DFT results

SevenNet-l3i5+D3(BJ) (machine-learned potential) run on Cs2RbGaF6 (Fm-3m, No. 225), Cl substitutional on F, 1 in 18 finished: substitution energy E_sub = 2.16 eV
GW (G₀W₀@r²SCAN) run on WSTe (Imm2, No. 44), 2D sheet, 1 layer finished: calculated minimum direct energy gap = 2.087 eV
HSE12s run on (100) La5IrGa2 surface (Pbam, No. 55), 15.8 Å film finished: work function φ = 2.46 eV
PBEsol run on HfCo2P2 (P-3m1) finished: formation energy per atom = -0.98 eV/atom
PBEsol run on Ga2GeTe (I-42d) finished: softest optical mode frequency at q = 0 (negative if unstable) = 53.65 cm-1
r2SCAN run on HfGe3Si2N8 (C2/m), neutral Ge-on-Si antisite, 28-atom cell finished: average outward breathing displacement of the defect's nearest neighbours = 0.067 Å, max. displacement of host atoms = 0.083 Å
PBEsol run on Cu2Cr3TaS8 (P2/m, No. 10), Co substitutional on Cu, 1 in 4 (remark: not the ground state; doubtful) finished: near-Fermi-level density of states (DOS, window half-width ≈ 0.4 eV) = 0.400 states/eV per atom, near-EF spin polarization = 28.60 %, M_tot per cell = 15.67 μ_B, maximum spin magnetic moment on a single atom = 2.515 μ_B
rVV10 run on (10-10) Ti3TaSn2 surface (P-3m1, No. 164), 16.1 Å film (remark: doubtful: it includes the strain energy of another functional's geometry) finished: surface energy per unit area = 1.74 J/m^2